Calculated properties

When In3GaN4 [R-3m] is calculated with r2SCAN, the volume is 12 Å³/atom.

We ran MACE-MPA-0 (machine-learned potential) on TaCo2Ag [P4/mmm] and found that its volume is 14 Å³/atom.